Calculated properties

With HSE06 hybrid DFT, we obtain for copper substituting for carbon in Si2CN4 (silicon carbodiimide nitride) [Aea2] (remark: this method missed its lab check on levels) a zero-phonon line energy E_ZPL for capture of a hole by the defect with charge -2 of 3.30 eV, a lattice relaxation energy for hole capture by the -2 charge state of 0.90 eV, an average phonon energy ⟨ħω⟩ for hole trapping at a defect of charge -2 of 79 meV, a lower-bound Huang-Rhys factor for capture of a hole by the defect with charge -2 of 11.5, a classical hole capture barrier (q = -2) of 1.59 eV and an emission maximum assuming radiative hole capture by a center of charge -2 of 2.40 eV.
Calculations on niobium substituting for zinc in MgZn7Se8 [F-43m] (alloy with ordered site occupancy, 4b crystallographic site with 4 adjacent selenium atoms, 2.47 Å away on average) with r2SCAN with HSE06 band edges yield a ZPL (e⁻ capture at q = +2) of 1.94 eV, a dFC (electron capture, initial charge state +2) of 0.25 eV, an average vibrational quantum for electron capture by a centre of charge +2 of 24 meV, a lower bound on the Huang–Rhys factor S for electron capture in charge state +2 of 10.7, a classical electron capture barrier ΔEb (initial charge +2) of 2.80 eV and a PL FWHM (300 K, electron capture, initial charge +2) of 0.28 eV.
Calculations on Nb on Zn's site in MgZnO2 [Pmc21] (an ordered alloy) with HSE06 hybrid DFT yield a zero-phonon line energy E_ZPL for capture of a hole by the defect with charge +2 of 2.23 eV, a lattice relaxation energy for hole capture by the +2 charge state of 1.27 eV, an average phonon energy ⟨ħω⟩ for hole trapping at a defect of charge +2 of 75 meV, a lower-bound Huang-Rhys factor for capture of a hole by the defect with charge +2 of 17.1, a classical hole capture barrier (q = +2) of 0.18 eV and an emission maximum assuming radiative hole capture by a center of charge +2 of 0.96 eV.